compound & system & theory & remark & ionization potential (IP) at the face nearest the dopants [eV] & ionization energy (IE) on the side opposite the dopants [eV] & electron affinity (EA) at the face closest to the dopants [eV] & E$_{EA}$ at the face opposite the dopant side [eV] & calculated bandgap energy (counting any surface states) [eV] \\
\hline
a free-standing (010) film of 6 cation layers cut from polar orthorhombic (Pca21) ZrO2 & polar axis c, 2×1 cell, bare, doped with 2 La for Zr and 1 O vacancy per 54 Å² cell, dopants in the outermost cation layer & one-shot HSE06 on r2SCAN+rVV10 orbitals and geometries & not checked against measurements; includes a lasting rearrangement of the host; the k-mesh can miss a band edge & 6.72 & 8.77 & 1.42 & 3.47 & 5.3 \\